DFT results

| crystal | case | method | remark | energy of the heaped or upright form less the flat-lying form [eV] |
|---|---|---|---|---|
| 6-atom Mg cluster adsorbed on H-passivated Si(100)-2×1, one H bonded to every dimer atom | adsorption only, no surface reaction | rev-vdW-DF2 | the same calculation in r2SCAN+rVV10 missed its lab check; a lower flat form between the capping groups may have been missed; a larger cell may hold a lower, longer shape; rests on an intact structure that is metastable against reacting with the surface | -0.33 |
| a 3-atom Pd cluster on TiN(111), with a full layer of F in the places of the next N | unreacted with the surface | r2SCAN+rVV10 | this method missed its lab check; rests on an intact structure that is metastable against reacting with the surface; an idealized termination | -0.34 |
| Pd3 adsorbed on single-layer 1T-SnS2 | adsorption only, no surface reaction | r2SCAN+rVV10 | this method missed its lab check; rests on an intact structure that is metastable against reacting with the surface | 2.92 |
| Ag_5 cluster adsorbed on Rh(111) | adsorption only, no surface reaction | DFT-PBEsol | the same calculation in r2SCAN+rVV10 missed its lab check | 0.73 |
| RuO2(110)-supported Sn_4 cluster (bare support) | adsorption only, no surface reaction | r2SCAN+rVV10 | this method missed its lab check; the slab's magnetism may be an artefact; the heaped form may be barely stable, or a saddle | 1.67 |
| In_6 cluster adsorbed on Ag(111) | adsorption only, no surface reaction | DFT-PBEsol | the same calculation in r2SCAN+rVV10 missed its lab check; a larger cell may hold a lower, longer shape | 0.70 |
| cluster of 6 Rh atoms on α-cristobalite SiO2(101) terminated by 2.4 OSi(CH3)3 and 2.4 OH groups per square nanometer | adsorption only, no surface reaction | r2SCAN+rVV10 | this method missed its lab check; may include a change of the surface itself; an atom lies within the surface; rests on an intact structure that is metastable against reacting with the surface; the flat form isn't level | -1.85 |
| 3-atom Au cluster on hydroxylated monoclinic HfO2(-111), with 2.3 terminal OH and 2.3 bridging OH per nm² | adsorption only, no surface reaction | rev-vdW-DF2 | the same calculation in r2SCAN+rVV10 missed its lab check | 0.57 |
| Mg_3 adsorbed on C54-phase TiSi2(001), clean surface | adsorption only, no surface reaction | r2SCAN+rVV10 | this method missed its lab check; rests on an intact structure that is metastable against reacting with the surface; the thin slab distorts; the surface is metastable, as it has a lower form | 1.47 |
| Bi4 adsorbed on single-layer 1T-PtSe2 | adsorption only, no surface reaction | rev-vdW-DF2 | the same calculation in r2SCAN+rVV10 missed its lab check | -1.16 |
| Ti_3 on β-Si3N4(10-10) (4.5 NH2 nm⁻² and 4.5 NH nm⁻²) | adsorption only, no surface reaction | r2SCAN+rVV10 | this method missed its lab check; may include a change of the surface itself; rests on an intact structure that is metastable against reacting with the surface; the flat form isn't level | 0.61 |
| supported Mn_3 cluster on a single layer of MoSe2 | adsorption only, no surface reaction | rev-vdW-DF2 | the same calculation in r2SCAN+rVV10 missed its lab check; rests on an intact structure that is metastable against reacting with the surface | -0.35 |